When GaO6Tb3 in Cmc21, no. 36 is calculated with r2SCANh, the εs is 13.0.